Calculated properties

When Ag [Fm-3m, #225] is calculated with GGA-PBEsol, the bulk modulus is 120 GPa. In the lab, it shows a bulk modulus of 104 GPa (fcc, 293 K, adiabatic).
We ran PET-MAD-S 1.6 (machine-learned potential) on HgMgSe<sub>2</sub> [P-4m2, #115] and found that its bulk modulus is 46 GPa.
We ran GGA-PBEsol on bcc Ta and found that its bulk modulus is 209 GPa. Measurements on it find a bulk modulus of 191 GPa (bcc).
When PtNiAl3 [P3m1] is calculated with PET-OMat-S (machine-learned potential), the bulk modulus is 140 GPa.
We ran PET-OMAD-S (machine-learned potential) on ScGaN2 [R-3m] and found that its bulk modulus is 219 GPa.
When LaZn [Pm-3m, #221] is calculated with r²SCAN, the bulk modulus is 49 GPa.
We ran GGA-PBEsol on MoVC [P3m1] and found that its bulk modulus is 261 GPa.
When antifluorite Li<sub>2</sub>Se is calculated with GGA-PBEsol, the bulk modulus is 35 GPa.